aluminium nitride, beryllium–beryllium complex (Be<sub>Al</sub>–Be<sub>Al</sub>) / PBE0 (remark: the host may rearrange around Be_Al–Be_Al(+1)) / (+/-) thermodynamic transition level above the valence band edge: 1.26 eV
indium mononitride, nitrogen vacancy (V<sub>N</sub>) / r2SCAN with HSE06 band edges (remark: further charges may be stable) / (+/0) thermodynamic transition level above the valence band edge: 0.67 eV / (+/0) thermodynamic transition level below the conduction band edge: 0.00 eV
Sr<sub>2</sub>ZrO<sub>4</sub> [Pbam], interstitial oxygen (O<sub>i</sub>) / r2SCAN with HSE06 band edges (remark: further charges may be stable) / (+/0) thermodynamic transition level above the valence band edge: 1.04 eV / (+/0) thermodynamic transition level below the conduction band edge: 4.07 eV / (0/2-) thermodynamic transition level above the valence band edge: 2.17 eV / (0/2-) thermodynamic transition level below the conduction band edge: 2.94 eV
SiC [P63mc], B on Si's site, site 2b at 1/3 2/3 0.06 / HSE06 hybrid DFT / (0/-) thermodynamic transition level above the valence band edge: 0.27 eV / (0/-) thermodynamic transition level below the conduction band edge: 2.60 eV [observed: SiC (4H, P63mc): defect level above the valence band 0.65 eV (for B, acceptor, deep level), defect level above the valence band 285 meV (for B, shallow acceptor)]
Ti<sub>2</sub>SnO<sub>6</sub> [P-31m], interstitial tin (Sn<sub>i</sub>) / r2SCAN with HSE06 band edges (remark: further charges may be stable) / (4+/3+) thermodynamic transition level above the valence band edge: 3.35 eV / (4+/3+) thermodynamic transition level below the conduction band edge: 0.12 eV / (3+/2+) thermodynamic transition level above the valence band edge: 3.40 eV / (3+/2+) thermodynamic transition level below the conduction band edge: 0.07 eV / (2+/+) thermodynamic transition level above the valence band edge: 3.44 eV / (2+/+) thermodynamic transition level below the conduction band edge: 0.03 eV
B3 beryllium monosulfide, aluminum substituting for beryllium (Al<sub>Be</sub>) / r2SCAN with HSE06 band edges / (+/0) thermodynamic transition level above the valence band edge: 3.99 eV / (+/0) thermodynamic transition level below the conduction band edge: 0.10 eV
Mg<sub>2</sub>CdS<sub>3</sub> [Fdd2], cadmium-on-sulfur antisite (Cd<sub>S</sub>), Wyck. 16b, frac. coords. 0.0 0.25 0.37 / DD-RSH-CAM (remark: further charges may be stable) / (2+/+) thermodynamic transition level above the valence band edge: 3.02 eV / (2+/+) thermodynamic transition level below the conduction band edge: 1.45 eV / (+/0) thermodynamic transition level above the valence band edge: 3.37 eV / (+/0) thermodynamic transition level below the conduction band edge: 1.10 eV / (0/-) thermodynamic transition level above the valence band edge: 4.28 eV / (0/-) thermodynamic transition level below the conduction band edge: 0.19 eV
Al<sub>2</sub>SiTe [I-42d], cerium substituting for aluminum (Ce<sub>Al</sub>) / HSE06 hybrid DFT / (2+/+) thermodynamic transition level above the valence band edge: 0.26 eV / (2+/+) thermodynamic transition level below the conduction band edge: 1.32 eV / (+/0) thermodynamic transition level above the valence band edge: 0.46 eV / (+/0) thermodynamic transition level below the conduction band edge: 1.12 eV
CaAcAgTe<sub>3</sub> [P2<sub>1</sub>/m], calcium-on-actinium antisite (Ca<sub>Ac</sub>) / HSE06 hybrid DFT / (0/-) thermodynamic transition level above the valence band edge: 0.04 eV / (0/-) thermodynamic transition level below the conduction band edge: 1.44 eV
ordered Mg<sub>0.75</sub>Zn<sub>0.25</sub>O [P4/mmm], oxygen vacancy (V<sub>O</sub>), Wyck. 1d, x/a = 0.5, y/b = 0.5, z/c = 0.5 / DD-RSH-CAM / (2+/+) thermodynamic transition level above the valence band edge: 3.36 eV / (2+/+) thermodynamic transition level below the conduction band edge: 3.14 eV / (+/0) thermodynamic transition level above the valence band edge: 3.74 eV / (+/0) thermodynamic transition level below the conduction band edge: 2.76 eV / (0/-) thermodynamic transition level above the valence band edge: 6.40 eV / (0/-) thermodynamic transition level below the conduction band edge: 0.09 eV
TiSi<sub>2</sub>O<sub>6</sub> [C2/c], manganese substituting for titanium (Mn<sub>Ti</sub>) / r2SCAN with HSE06 band edges (remark: further charges may be stable) / (-/2-) thermodynamic transition level above the valence band edge: 4.59 eV / (-/2-) thermodynamic transition level below the conduction band edge: 0.63 eV
Sr3Ga4O9 [P-1], interstitial H / HSE06 hybrid DFT / (+/-) thermodynamic transition level above the valence band edge: 3.83 eV / (+/-) thermodynamic transition level below the conduction band edge: 0.86 eV